Calculations on CuAg3La4 in P4/mmm, No. 123 with LDA yield a DOS within ~0.2 eV of EF of 1.141 states/eV per atom.